perovskite GdTiO$_3$ was studied in r2SCAN+U, where its formation energy equals -3.55 eV per atom.

Within r2SCAN+rVV10, a (10-1)-oriented Ge$_3$SbSe$_6$ surface [P2$_1$/m] (Se-terminated, with Ge beneath) is found to have a surface energy of 0.27 J/m².

N on O's site in two-layer pseudowollastonite (CaSiO3) [C2/c] (site 8f at 0.11 0.31 0.75) was studied in r2SCAN with HSE06 band edges (remark: further charges may be stable), where its transition level above valence band (0/-1) equals 2.27 eV and its transition level below conduction band (0/-1) equals 4.27 eV.

Within r²SCAN, a (10-1)-oriented Ca$_2$MgRuO$_6$ surface [P2$_1$/c] (O-terminated, with O beneath) is found to have a moment within spheres of topmost atoms (Ru) of 0.61 μB.

Within r²SCAN, a neutral zinc vacancy (V$_{Zn}$) in Ca$_2$LaZn$_4$Si$_4$ [Immm] (Wyckoff position 4j (0.5, 0, 0.25), Zn-rich limit) is found to have a formation energy of 0.99 eV.

Within PBE0, Ta on Hf's site next to interstitial H in HfO2 [Pca21] (remark: some electrons of Ta_Hf–H_i(-5) may be the host's own; some electrons of Ta_Hf–H_i(-6) may be the host's own; Ta_Hf–H_i(-6) may not be converged) is found to have a transition level above valence band (-5/-6) of 6.12 eV.

Within DD-RSH-CAM, Mg on Y's site in YSc3O6 [Ia-3] is found to have a zero phonon line (electron capture at charge 0) of 5.24 eV, a relaxation energy (electron capture at charge 0) of 1.58 eV, a mean phonon energy (electron capture at charge 0) of 56 meV, a lower bound on the Huang Rhys factor (electron capture at charge 0) of 28.5, a classical barrier to nonradiative capture (electron capture at charge 0) of 2.11 eV and an emission peak if radiative (electron capture at charge 0) of 3.66 eV.

a (0001)-oriented Zr$_5$AlPb$_3$ surface [P6$_3$/mcm] (terminated by a half layer of Zr$_2$Al, with Zr$_3$Pb$_3$ beneath) was studied in r²SCAN, where its tensile surface stress averaged over directions equals 1.6 N/m.